First-principles data

α-cristobalite SiO2(101) with 4.9 single silanols per nm², reaction O-Ti(C5H5)(NMe2)2* + NH3 → O-Ti(C5H5)(NH2)(NMe2)* + HNMe2 (co-reactant's ligand exchange; following O-H* + TiCp(NMe2)3 → O-Ti(C5H5)(NMe2)2* + HNMe2; the grafted Ti is bonded to one O of the surface), 1.63 nm² cell by transition-state theory on RPBE//r2SCAN+rVV10 (remark: r2SCAN+rVV10 missed its lab check on barriers; a higher saddle may lie on the way) → common logarithm of the reaction rate in s⁻¹ per open site under 1 Torr of reactant gas at 100 °C -13.9, common logarithm of the reaction rate in s⁻¹ per open site under 1 Torr of reactant gas at 200 °C -10.7, common logarithm of the reaction rate in s⁻¹ per open site under 1 Torr of reactant gas at 300 °C -8.6, common logarithm of the reaction rate in s⁻¹ per open site under 1 Torr of reactant gas at 400 °C -7.1, log10 surface reaction rate constant (s⁻¹, from the adsorbed state, 100 °C) -7.2, log10 surface reaction rate constant (s⁻¹, from the adsorbed state, 200 °C) -3.3
non-crystalline Si3N4 with areal densities of 4.3 fluorine atoms/nm² and 4.3 NH groups/nm², etch step (*N)3SiF + Cl(g) → (*N)2SiClF + *N• (Cl• breaking the Si-N back bond, from the Si side), at a site with one Si that starts bonded to F at 1.58, N at 1.73, N at 1.77 and N at 1.80 Å, whose 1.80 Å bond breaks, 1.16 nm² cell by transition-state theory on RPBE//r2SCAN+rVV10 (remark: r2SCAN+rVV10 missed its lab check on barriers; a barrierless path may exist; a lower path may exist; for an etchant aimed at that atom, though a free one may go elsewhere; its edge-sharing tetrahedra may be unusually reactive; one patch of a glass that a learned potential made; one site of one small amorphous model; semilocal DFT tends to lower or remove radicals' barriers; the surface is metastable, as it has a lower form; without the halogen atom's spin-orbit coupling) → log10 of the elementary-step rate per free surface site in s⁻¹ from the gas at p = 1 Torr and T = 25 °C 1.5, log10 of the elementary-step rate per free surface site in s⁻¹ from the gas at p = 1 Torr and T = 250 °C 2.8, log10 of the elementary-step rate per free surface site in s⁻¹ from the gas at p = 1 Torr and T = 600 °C 3.5
H-terminated Si(100)-(2×1) (one H per dimer atom), etch step (*Si)2(*SiH)Si• + CHF3(g) → (*Si)2(*SiH)SiF + CHF2(g) (the dangling bond taking F from CHF3), 1.18 nm² cell by transition-state theory on rev-vdW-DF2//r2SCAN+rVV10 (remark: r2SCAN+rVV10 missed its lab check on barriers; semilocal DFT tends to lower or remove radicals' barriers) → log10 of the elementary-step rate per free surface site in s⁻¹ from the gas at p = 1 Torr and T = 25 °C -10.6, log10 of the elementary-step rate per free surface site in s⁻¹ from the gas at p = 1 Torr and T = 250 °C -4.8, log10 of the elementary-step rate per free surface site in s⁻¹ from the gas at p = 1 Torr and T = 600 °C -1.4, log10 of the elementary-step rate constant in s⁻¹ from the adsorbed state at T = 25 °C -2.6, log10 of the elementary-step rate constant in s⁻¹ from the adsorbed state at T = 250 °C 4.1
mono-Br-terminated Ge(111), one Br per top-layer Ge, etch step (*Ge)3GeBr + NH3(g) → (*Ge)3Ge(NH2) + HBr(g) (NH3 replacing Br), 1.25 nm² cell by transition-state theory on HSE06-D3(BJ)//r2SCAN+rVV10 with a ωB97M-V cluster correction (remark: r2SCAN+rVV10 missed its lab check on barriers; a higher saddle may lie on the way; other bonds change too) → log10 of the gas-surface reaction rate per open site in s⁻¹ at 1 Torr and 25 °C, gas phase as the initial state -15.9, log10 of the gas-surface reaction rate per open site in s⁻¹ at 1 Torr and 250 °C, gas phase as the initial state -8.5, log10 of the gas-surface reaction rate per open site in s⁻¹ at 1 Torr and 600 °C, gas phase as the initial state -4.5, log10 k_ads→TS (s⁻¹) at 25 °C, adsorbed state as reactant -9.1